First-principles data

According to PBEsol, PdRuCo2 [P21/m] has a cell volume per atom of 12.3 Å³/atom.